formula  case  theory  remark  result
gaseous ZnMe(nBu)  name: butyl(methyl)zinc  ωB97M-V without VV10//ωB97X-D3(BJ)  -  dipole moment 0.23 D
amorphous In-Ga oxide (In:Ga = 1:5)  O atom (bonded to 1 In and 2 Ga; 3.93 Å from the defect) at interstitial H (charge +1; as a hydroxyl; nearest metals Ga at 2.5 Å, Ga at 2.5 Å, Ga at 2.7 Å, Ga at 2.8 Å and Ga at 3.1 Å)  r2SCAN meta-GGA  not checked against measurements; a learned potential made the glass; without the cell's charged background, about 0.2 eV higher per unit of positive charge; with the core hole its sign may differ  initial-state O 1s binding-energy shift (relative to its element's mean in the defect-free film) 0.13 eV; initial-state O 1s binding-energy shift (relative to the same atom without the defect) 0.24 eV